{"compound": "K2SrCeF8", "space_group": "I-4m2", "method": "r²SCAN", "energy offset of the second conduction band from the first [eV]": 0.00, "hole effective mass m_p* [m₀]": 7.4, "density of states effective mass of holes [m₀]": 6.0, "effective density of states at the valence band edge at 300 K [cm⁻³]": 3.7e+20, "splitting of the top two valence bands [eV]": 0.03}